First-principles data

We ran DFT-PBEsol on Mg₂InN (P-3m1) and found that its theoretical band gap is 0.00 eV.
When NaPbSnSbO₆ (R3) is calculated with DD-r2SCANH with spin-orbit coupling, the theoretical band gap is 2.91 eV.